First-principles data

1. single Sn adatom at a triangular-microfacet step edge (B step) on the (0001) face of Ru: transition-state theory on RPBE with PBEsol's prefactor (remark: the same calculation in r2SCAN+rVV10 missed its lab check on barriers) rate per path of descending the step by a hop (25 °C) 6100 s⁻¹, rate per path of descending the step by a hop (100 °C) 270000 s⁻¹, rate per path of descending the step by a hop (250 °C) 2e+07 s⁻¹, rate per path of descending the step by a hop (400 °C) 2.2e+08 s⁻¹